Simulation summary

## MoTiS3Se (space group P3m1), [11-20] axis strained uniaxially by +2.25%
rVV10 results
mean atomic volume: 20 Å^3/atom

## Cd2K2OSe2 (space group C2/m), biaxially strained by +3% in the (010) plane
r2SCAN results
energy relative to the unstrained structure: 7.655 meV atom⁻¹
avg. in-plane stress (+ = tension): 1.558 GPa